- CaAg2GeS4 in I222, (100) surface, 10.2 Å film: HSE theoretical energy band gap 1.80 eV
- LuWO4 in P2/c, (010) surface plane, 16.4 Å slab: HSE03 theoretical energy band gap 0.00 eV
- ordered MgS0.5Se0.5 in I-42d: rSCAN theoretical energy band gap 3.55 eV
- RbScS2, thin (11-20)-oriented layer, approximately 10 Å thick, with K on the outermost Rb sites: LDA theoretical energy band gap 1.48 eV